AlGe4Hf2 (P-4m2, no. 115), substitutional Nb on the Hf site, 1-in-8 replacement | r²SCAN | lattice constant a: 3.740 Å | unit-cell edge length c: 9.228 Å | average of the 10 shortest interatomic distances from the doping site: 2.826 Å | ΔV_atom/V_atom: -1.044 %
AgCu2SSe3Ta (Cm, no. 8) | r²SCAN | CBM effective mass: 1.08 m_e
Sn2GeSi (I212121), Sb substituting for Sn (next to 2 Ge and 2 Sn), 1 in 16 | PET-MAD-S 1.6+D3(BJ) (machine-learned potential) | substitution energy: 0.31 eV
La3O6Y (R-3, no. 148), substitutional Zr on the La site, 1-in-12 replacement | HISS | calculated maximum bandgap in the neighbourhood of the Fermi energy: 4.510 eV | calculated HOMO-LUMO energy gap ΔEHL: 1.249 eV | total magnetization of the cell: 1 μ_B | maximum spin magnetic moment on a single atom: 0.049 μ_B
Au4BiIn7 (P-43m, no. 215) | PBEsol (remark: doubtful) | density of states within about 0.4 eV of the Fermi energy: 0.316 states/eV per atom
CaMgYZn (F-43m, no. 216), (110) facet, 5.2 Å slab | HSE06 | calculated bandgap energy: 0.00 eV
CoIrNiW (Ama2, no. 40) | AM05 | magnetic moment: 0.06 μB/atom
BaCu2O2 (I41/amd, no. 141) | r²SCAN | calculated maximum bandgap in the neighbourhood of the Fermi energy: 1.655 eV | calculated HOMO-LUMO energy gap ΔEHL: 1.655 eV